First-principles data

With PBEsol, we obtain for ordered GaP0.875Sb0.125 (space group I-42m) a hole conductivity effective mass (directional harmonic mean) of 0.193 m₀.

Calculations on calcium metastannate (CaSnO3) (space group P4/mbm) (in the CaZrO3 lattice) with TASK yield a hole conductivity effective mass (directional harmonic mean) of 1.112 m₀ and a median photon energy hν for optical transitions of 10.29 eV.

With r²SCAN+D3(BJ), we obtain for NSe (space group P21/c) (remark: doubtful) a hole conductivity effective mass (directional harmonic mean) of 1.226 m₀.

Calculations on MgPbMn2Te4 (space group R3m) with r2SCAN (remark: not the ground state) yield a hole conductivity effective mass (directional harmonic mean) of 0.362 m₀ and a largest single-site spin moment (m_max) of 4.623 Bohr magnetons.

With PBEsol, we obtain for CsCdIrCl6 (space group P312) (remark: doubtful) a hole conductivity effective mass (directional harmonic mean) of 2.786 m₀.

Calculations on BaScCuSe3 (space group Cmcm) (-3% uniaxial strain along [100]) with PBEsol yield a hole conductivity effective mass (directional harmonic mean) of 0.368 m₀, an E_strained − E_unstrained of 6.612 meV atom⁻¹ and a uniaxial stress (tension positive) of -3.009 GPa.

With r2SCAN, we obtain for C18H8N4O2 (space group C2/m) (at p = 2 GPa) a hole conductivity effective mass (directional harmonic mean) of 1.727 m₀.

Calculations on strontium aluminum niobate (Sr2AlNbO6) (space group P4/mmm) with PBEsol (remark: doubtful) yield a hole conductivity effective mass (directional harmonic mean) of 1.219 m₀.

Calculations on PbTaNbV2O11 (space group R3m) (biaxial ε∥ = +1%, (0001) plane) with r2SCAN yield a hole conductivity effective mass (directional harmonic mean) of 2.110 m₀, an E_strained − E_unstrained of 1.701 meV atom⁻¹ and a ⟨σ∥⟩ (tension positive) of 2.032 GPa.

With PBEsol, we obtain for Mg6TiO8 (space group Fm-3m) (uniaxial strain ε = +2% along [001]) a hole conductivity effective mass (directional harmonic mean) of 1.887 m₀, an E_strained − E_unstrained of 2.363 meV atom⁻¹ and a uniaxial stress (tension positive) of 3.681 GPa.

With PBEsol, we obtain for lead hafnium oxide (PbHfO3) (space group P4mm) a hole conductivity effective mass (directional harmonic mean) of 0.554 m₀.

Calculations on CsScTe2 (space group P63/mmc) with r2SCAN yield a hole conductivity effective mass (directional harmonic mean) of 0.383 m₀, a Hill-averaged shear modulus GH of 18.61 GPa, a Hill-averaged Young's modulus of 46.67 GPa, a C11 of 52.73 GPa and a C12 of 19.69 GPa.